Simulation summary

Task: estimate the GGA-PBEsol result for the band of the Si-H stretch of SiH bonded to three Ge (one mode per cell) at the reacting site before the step H* + H* → H2(g) (at neighbouring atoms of two dimers in one row (Si-H and Si-H)) on otherwise clean Si0.25Ge0.75(001)-2×1 (in-plane cell area of 2.5 nm²).
Answer: avg. bond length (stretching bonds) 1.511 Å